Calculated properties

1. tetragonal PbTiO3(001) film (space group P4mm) between two short-circuited SrO-terminated SrRuO3(001) electrodes, tFE = 25 cation layers, TiO2-terminated, cubic perovskite SrRuO3 strained to the FE lattice, sharp interfaces, single domain: r2SCAN+rVV10 (remark: not checked against measurements; carriers spilled into the film in r2SCAN+rVV10, so barriers and fields reflect a pinned band edge, not the interface) bulk-normalized out-of-plane polarization at the film's midplane 68 %
2. wurtzite AlN(0001) film sandwiched between N-terminated HfN(111) electrodes under short-circuit conditions, single-domain film of 8 cation layers, sharp interfaces, rocksalt HfN electrodes strained to the film lattice: r2SCAN+rVV10 (remark: not checked against measurements) bulk-normalized out-of-plane polarization at the film's midplane 103 %